r2SCAN+rVV10 gives a neutral selenium monovacancy (V_Se) (site 2 of 2) in Cd3SeTe2 (Cm) (pure-element reservoirs, 36-atom supercell) a formation energy E_f of 3.04 eV. r²SCAN gives Zr2Pt2GaBi(110) (I-42d) (8.9-Å-thick slab) a mean NN distance of 2.632 Å, a distance between the top and bottom atomic planes of the slab of 7.462 Å and a shortest interatomic contact of 2.577 Å. HISS predicts that a (101) film of Ca3W2N6 (about 8 Å thick (on the ordered crystal's own axes), with As for the outermost N) has an electron affinity of 4.15 eV. HSE06 predicts that Sr2CuSb (I4/mmm) has a V/N of 30.5 Å³/atom. PBEsol gives aluminum substituting for germanium (Al_Ge) (site 2 of 2) in Co2Ge3O8 (C2/m) (site fraction 1/6) a total magnetization of the cell of 13 Bohr magnetons and a maximum spin magnetic moment on a single atom of 2.579 Bohr magnetons. rVV10 gives a nanosheet of Ti2Sn3S6Se4 (C2/m) (2 monolayers) a DOS near EF (about ±0.2 eV) of 0.182 states/eV per atom. LDA gives W5Ag3 (Immm) a DOS near EF (about ±0.2 eV) of 0.671 states/eV per atom. HSE06 gives AlIn3PAsSb2 (Amm2) a computed band gap Eg of 0.48 eV. HSE06 predicts that a (10-10)-oriented slab of MgAl2B6 (~14 Å thick ({11-20} of the parent hexagonal lattice), outermost Al replaced by In) has a computed band gap Eg of 0.00 eV. HSEsol gives aluminum substituting for zinc (Al_Zn) in V2Ir3Zn (P4/mmm) (site fraction 1/4) a DOS near EF (about ±0.4 eV) of 0.619 states/eV per atom. PBEsol gives a neutral strontium monovacancy (V_Sr) in SrNiCu2 (R3m) (pure-element reservoirs, 32-atom supercell) a formation energy E_f of 2.87 eV. PBEsol predicts that La4Ni3CO7 (Cmme) (dopants close together) (remark: doubtful) has an E(pair) − E(isolated defects) of 0.026 eV. LDA predicts that antimony substituting for silicon (Sb_Si) in Co2FeSi (Fm-3m) (site fraction 1/8) has a DOS near EF (about ±0.4 eV) of 1.262 states/eV per atom, a total magnetization of the cell of 39.32 Bohr magnetons and a maximum spin magnetic moment on a single atom of 2.593 Bohr magnetons. r2SCAN+SOC gives a nanosheet of Ta6Mo6S11NSe12 (remark: doubtful) a work function of 5.91 eV. HSE06 gives LaY2Sc2(101) (P4/mbm) (11.5-Å-thick slab) a DOS near EF (about ±0.2 eV) of 0.961 states/eV per atom. MACE-MPA-0 (machine-learned potential) predicts that RhAsP (P21/c) has a bulk modulus of 172 GPa.